| Crystal | Symmetry | System | Theory | Remark | Average DOS within approximately ±0.4 eV of the Fermi level [states/eV per atom] |
|---|---|---|---|---|---|
| Au₄In₅Sn₃ | Fmm2, orthorhombic | neutral Au-site vacancy, 24-atom cell | SOGGA | doubtful | 0.347 |